First-principles data

FeAlN2 [P-4m2] by HSE06 → computed Eg 2.68 eV
RbSbTe4 [P-1, no. 2] by HSE06 → computed Eg 0.69 eV
PdBa4Sb2 [I-42d, no. 122] by HSE06 → computed Eg 0.86 eV
AlLiGe [P4/nmm, no. 129] by r²SCAN → computed Eg 0.00 eV
Li2SiS3 [Cmc2_1, no. 36] by HSE06 → computed Eg 4.13 eV
NbO2 [P2_1/c, no. 14] by r2SCAN+rVV10 → computed Eg 0.00 eV; vs experiment: NbO2 (I41/a): band gap = 0.88 eV
Ca7Si16O39 [R-3, no. 148] by an optimally tuned hybrid → computed Eg 9.10 eV
Be2Si9S20 [P-42m, no. 111] by HSE06 → computed Eg 3.17 eV
CaCdC2N4 [R-3m, no. 166] by QSGW → computed Eg 5.93 eV
AlN [Pmn2_1, no. 31] by HSE06 → computed Eg 5.38 eV; vs experiment: AlN (phase not stated): band gap = 6.28 eV (5 K, direct, optical absorption)
Ag7Y2O2IBr7Cl [I4mm, no. 107] by r²SCAN → computed Eg 0.69 eV
BeMg4Se5 [I-4, no. 82] by r2SCAN+rVV10 → computed Eg 3.44 eV
NbTa2YO6 [Cmcm, no. 63] by HSE06 → computed Eg 2.05 eV
Ga4GeS4 [Pa-3, no. 205] by HSEsol → computed Eg 2.94 eV
Nb2TaLiNa2O6 [Cmcm, no. 63] by r²SCAN → computed Eg 1.83 eV
BiTlO2 [P2/c, no. 13] by HSE06 → computed Eg 1.84 eV